Calculated properties

## non-crystalline MgO-Al2O3-SiO2 (31.6 mol% SiO2 and 17 mol% Al2O3, balance MgO)
a learned potential results
ρ: 2.739 g/cm^3
atomic number density: 81.730 atoms/nm³
average coordination number of the cations: 4.409